[r2SCAN+rVV10] Al2O3 (amorphous, 7.2 surface OH per nm²), surface Al atom (bonded to 5 O; 3.2 Å below the surface's top heavy atom; one of 3 alike) (remark: one small patch, and a learned potential made the glass; the surface is metastable, as it has a lower form): distance from Al to its nearest bonded O neighbour = 1.76 Å, maximum Al–O bond length = 2.16 Å